α-quartz SiO2 (No. 154), Al-F pair (Al_Si–F_i), C1 geometry, q = -1; r²SCAN; mean separation of the defect's aluminum atom from 3 neighbouring oxygen atoms: 1.714 Å; fluorine–silicon bond distance in the defect center: 1.764 Å; net integrated spin magnetization: 1 Bohr magnetons